Computed values

Ti2NbSe3Te3 (space group P3m1, #156) | DFT-HSE06 | density of states within about 0.2 eV of the Fermi level 0.358 states/eV per atom
Ru4Ni5 (space group I4/mmm, #139), on the lattice of Ru4Ir5 | DFT (LDA) | density of states within about 0.2 eV of the Fermi level 1.806 states/eV per atom | largest spin moment on one atom 0.001 μB